Q: What does HSE06 hybrid DFT give for Cu2SnS3 in Cc?
A: The calculated band gap is 0.59 eV.

Q: What does PBEsol, with the gap widened to HSE06's give for 4H-lead iodide in P63mc, hexagonal?
A: The electronic permittivity with the gap widened to HSE06's is 5.5 and the static permittivity with the gap widened to HSE06's is 17.8.

Task: estimate the HSE06 hybrid DFT result for trigonal PbGeTeO6 in P312, trigonal.
Answer: magnetic moment 0.00 μB per atom

Q: What does r2SCAN meta-GGA give for trigonal Na12Sn2Te3 in P-3m1, trigonal?
A: The density is 2.76 g/cm³, the cohesive energy is 2.21 eV/atom and the states at Fermi level is 0.291 per eV per atom.

Q: What does HSE06 hybrid DFT give for orthorhombic LiGaTeS in Pna21, orthorhombic?
A: The calculated band gap is 3.03 eV.

Task: estimate the r²SCAN+rVV10 result for ZrTeS in P-3m1.
Answer: magnetic moment 0.00 μB per atom

Q: What does r²SCAN+rVV10 give for tetragonal ScTi2AlC in P4/mbm, tetragonal?
A: The magnetic moment is 0.00 μB per atom.

Q: What does Boltzmann equation in PET-OMat, on a structure that the potential relaxed and DFT didn't give for orthorhombic Lu2UO6 in Immm, orthorhombic (temperature: 300)?
A: The share of the lattice thermal conductivity that is tunnelling between modes at 300 K by the Boltzmann equation in a learned potential is 13 %, the share of the heat-carrying phonons' scattering that is by four-phonon collisions at 300 K by the Boltzmann equation in a learned potential is 6 % and the free path beyond which half of the heat is carried at 300 K by the Boltzmann equation in a learned potential is 15.0 nm.

Q: What does r2SCAN meta-GGA give for tetragonal BaScO2F in P4/mmm, tetragonal?
A: The density is 5.37 g/cm³, the energy above competing phases is 75 meV/atom and the cohesive energy is 6.24 eV/atom.

Task: estimate the isotropic Eliashberg theory in PBEsol result for cubic SrYIr4 in F-43m, cubic.
Answer: superconducting temperature by isotropic Eliashberg theory 11.8 K

Q: What does r²SCAN with spin-orbit coupling give for monoclinic Cs2Pb2Si4O11 in C2, monoclinic?
A: The spin splitting at the valence edge in r2SCAN is 6 meV, the Rashba coefficient of the valence edge in r2SCAN is 0.07 eV Å, the share of the valence edge's spins on one axis in r2SCAN is 69 %, the overall share of the valence edge's spins on one axis in r2SCAN is 69 % and the spin splitting at the conduction edge in r2SCAN is 0.000 meV.

Task: estimate the rev-vdW-DF2 result for ZrSnSe3 in P21/m.
Answer: formation energy -0.98 eV per atom